First-principles data

Task: estimate the r2SCAN result for Mg4Cu4AsP3 (I4mm).
Answer: hole mass (harmonic mean over directions) 0.163 m_e, highest zone-centre vibration of the computed cell 325.8 cm⁻¹ and energy of mixing from MgCuAs and MgCuP in the P4/nmm structure 3.546 meV/atom

Task: estimate the MACE-MPA-0 (machine-learned potential) result for PdAu$_3$ (I4/mmm, No. 139).
Answer: lowest optical phonon at the zone centre (negative if imaginary) 83.87 cm⁻¹